When Mg2ZnSeTe2 (space group I-4m2) is calculated with LAK, the average volume per atom is 30.4 Å³ per atom.